the intermediate in the aqueous cleavage of the Si-O bond of Si(OH)3-OSiH3 (a cluster model of SiO2) by water (helped by NH3), 3 further explicit waters, etchant at 1 mol/L, associative path; at this point: adduct | B3LYP-D4/C-PCM | Si-O distance (bond to the leaving group): 1.777 Å
first transition state in the aqueous cleavage of the Si-O bond of Si(OH)2-O in the ring Si(OH)2O(Si(OH)2O) (a cluster model of strained SiO2) by acid hydrolysis with H3O⁺, 3 further explicit waters, etchant at 1 mol/L, associative path; at this point: Si-O forms | B3LYP-D4/C-PCM | Si-O distance (bond to the leaving group): 1.673 Å | magnitude of the imaginary frequency: 84 cm-1 | Si-O distance (forming bond): 2.854 Å | angle between the forming bond and the bond to the leaving group: 85 degrees
intermediate in the aqueous cleavage of the Si-O bond of Si(OSiH3)2(CH3)-OSiH3 (a cluster model of a low-k organosilicate) by H2O2 (keeping its O-O bond), 3 further explicit waters, etchant at 1 mol/L, associative path; at this point: adduct | B3LYP-D4/C-PCM | Si-O distance (bond to the leaving group): 1.709 Å
intermediate in the aqueous cleavage of the Si-O bond of Si(OSiH3)(OH)2-OSiH3 (a cluster model of SiO2) by water (helped by NH3), 3 further explicit waters, etchant at 1 mol/L, associative path; at this point: adduct | B3LYP-D4/C-PCM | Si-O distance (bond to the leaving group): 1.801 Å
transition state for the gas-phase reaction of Si(CH3)3(OCH3) with Si(OOH)(OSiH3)3 to give Si(CH3)3(OOSi(OSiH3)3) and CH3OH, singlet path; second reactant: a molecular model of a hydroperoxide; surface modeled: silica | ωB97X-D3(BJ) | Si-O distance (breaking bond): 1.86 Å | Si-O Mayer bond order (breaking bond): 0.67 | H-O distance (breaking bond): 1.58 Å | H-O Mayer bond order (breaking bond): 0.13 | Si-O distance (forming bond): 2.16 Å | Si-O Mayer bond order (forming bond): 0.42
the second intermediate in the aqueous cleavage of the Si-O bond of Si(OH)3-OZr(OH)3 (a cluster model of a silicate of Zr) by OH⁻, 3 further explicit waters, etchant at 1 mol/L, associative path; at this point: adduct | B3LYP-D4/C-PCM | Si-O distance (bond to the leaving group): 1.860 Å
the third transition state in the aqueous cleavage of the Si-O bond of SiF3-OB(OH)2 (a cluster model of borosilicate glass) by water (helped by H3PO4), 3 further explicit waters, etchant at 1 mol/L, associative path; at this point: H transfer | B3LYP-D4/C-PCM | Si-O distance (bond to the leaving group): 1.839 Å | magnitude of the imaginary frequency: 671 cm-1
first intermediate of Si–O bond scission in Si(OSiH3)2(OH)-OH (SiO2 cluster model) by H3PO4 in water, 3 further explicit waters, etchant at 1 mol/L, associative path; at this point: adduct | B3LYP-D4/C-PCM | Si-O distance (bond to the leaving group): 1.697 Å
first transition state in the aqueous cleavage of the Si-O bond of Si(OSiH3)F2-OSiH3 (a cluster model of SiO2) by HF with H3PO4, 3 further explicit waters, etchant at 1 mol/L, its parts already together, associative path; at this point: Si-F forms | B3LYP-D4/C-PCM | Si-O distance (bond to the leaving group): 1.620 Å | magnitude of the imaginary frequency: 171 cm-1 | Si-F distance (forming bond): 2.262 Å | angle between the forming bond and the bond to the leaving group: 83 degrees
the transition state in the aqueous cleavage of the Si-O bond of Si(CH3)3-OSi(OH)3 (a cluster model of a silylated oxide or low-k film) by H3PO4 with H3O⁺, 3 further explicit waters, etchant at 1 mol/L, its parts already together, direct path with no adduct; at this point: Si-O forms, Si-O breaks and 2 H transfers | B3LYP-D4/C-PCM | Si-O distance (bond to the leaving group): 1.934 Å | magnitude of the imaginary frequency: 117 cm-1 | Si-O distance (forming bond): 2.279 Å | angle between the forming bond and the bond to the leaving group: 173 degrees
second transition state in the aqueous cleavage of the Si-O bond of Si(C2H5)(OH)2-OSiH3 (a cluster model of a low-k film or a silane's monolayer) by acid hydrolysis with H3O⁺, 3 further explicit waters, etchant at 1 mol/L, associative path; at this point: Si-O breaks and H transfer | B3LYP-D4/C-PCM | Si-O distance (bond to the leaving group): 2.136 Å | magnitude of the imaginary frequency: 518 cm-1
gaseous SiOBr, name: bromooxosilicon | ωB97X-D3(BJ) | Si-O distance: 1.519 Å | Si-Br distance: 2.214 Å | Br-Si-O angle: 125 degrees
fourth transition state in the aqueous cleavage of the Si-O bond of SiF3-OGe(OH)3 (a cluster model of SiGe's oxide) by acid hydrolysis with H3O⁺, 3 further explicit waters, etchant at 1 mol/L, associative path; at this point: Si-O breaks | B3LYP-D4/C-PCM | Si-O distance (bond to the leaving group): 2.197 Å | magnitude of the imaginary frequency: 109 cm-1
fourth transition state in the aqueous cleavage of the Si-O bond of Si(OH)2F-OSi(OH)3 (a cluster model of SiO2) by water, 3 further explicit waters, in pure water, associative path; at this point: Si-O breaks | B3LYP-D4/C-PCM | Si-O distance (bond to the leaving group): 2.246 Å | magnitude of the imaginary frequency: 137 cm-1
intermediate in the aqueous cleavage of the Si-O bond of Si(OSiH3)3-OH (a cluster model of SiO2) by water (helped by H3PO4), 3 further explicit waters, etchant at 1 mol/L, associative path; at this point: adduct | B3LYP-D4/C-PCM | Si-O distance (bond to the leaving group): 1.969 Å
gas-phase reaction SiCl3(CH2CH2CH3) + HOSiH2OSiH2OH → SiCl2(CH2CH2CH3)(OSiH2OSiH2OH) + HCl, second reactant: a molecular model of a pair of neighbouring silanols; surface modeled: silica | ωB97X-D3(BJ) | Si-O distance (new bond in the first product): 1.62 Å | Si-O Mayer bond order (new bond in the first product): 1.22 | Hirshfeld charge on the Si at the reaction site in the first product: 0.44 e | H-Cl distance (new bond in the second product): 1.28 Å | H-Cl Mayer bond order (new bond in the second product): 0.99